Simulation summary

DFT (PBEsol) gives GaPd<sub>2</sub>RhSc<sub>4</sub> (R-3m) a C<sub>33</sub> of 191.8 GPa, a C<sub>44</sub> of 35.53 GPa, a polycrystalline Poisson's ratio ν (Hill average) of 0.351, a longitudinal sound velocity v<sub>l</sub> (polycrystalline) of 5.049 km s⁻¹, a polycrystalline transverse sound velocity of 2.421 km s⁻¹ and an elastic Debye temperature θ<sub>D</sub> of 312.8 K.

PET-MAD-S 1.6 (machine-learned potential) predicts that a neutral Mo antisite on the Ta site (Mo<sub>Ta</sub>) in Mo<sub>3</sub>Ta<sub>2</sub> (I4/mmm) (molybdenum-rich, 25 atoms/cell) has a formation energy of 0.0 eV.

DFT (PBEsol) gives the neutral Au vacancy (V<sub>Au</sub>) in AuPdPt<sub>4</sub> (P4/mmm) (periodic cell with 24 atoms) a D(E) averaged from about 0.4 eV below to about 0.4 eV above E<sub>F</sub> of 1.390 states/eV per atom.

DFT (PBEsol) predicts that Sn<sub>7</sub>Y<sub>3</sub> (Cmmm) has an E<sub>form</sub> of -0.6 eV per atom.

rVV10 gives AlGaSeS (P-3m1) (remark: without LO-TO splitting) a top zone-centre optical mode of 408 cm⁻¹.

DFT (PBEsol) gives Al<sub>2</sub>CoIr (P4/mmm) a D(E) averaged from about 0.2 eV below to about 0.2 eV above E<sub>F</sub> of 0.289 states/eV per atom, a spin polarization near the Fermi level of 25.28 % and a largest on-site spin moment of 0.293 μB.

r2SCAN meta-GGA gives a neutral H interstitial in GeSiO4 (I41md) (48-atom cell) a maximum displacement of a host atom from its unrelaxed position of 0.203 Å.

r2SCAN meta-GGA gives the neutral Ti vacancy (V<sub>Ti</sub>) (site 1 of 3) in ZnRu<sub>4</sub>Ti<sub>5</sub> (P4/mmm) (periodic cell with 40 atoms) a mean outward NN displacement Δr around the defect of 0.011 Å and a maximum displacement of a host atom from its unrelaxed position of 0.145 Å.